1. zeta-Nb<sub>2</sub>O<sub>5</sub>, Va<sub>O</sub><sup>0</sup> center (next to 2 Nb), 28-atom cell, O-rich: MACE-MPA-0 (machine-learned potential) ΔE<sub>f</sub> 4.16 eV
2. 2H graphite (C), Va<sub>C</sub><sup>0</sup> center (site 1 of 2), 36-atom cell, from the pure elements: DFT-LDA (remark: doubtful: it includes the strain energy of another functional's geometry) ΔE<sub>f</sub> 8.22 eV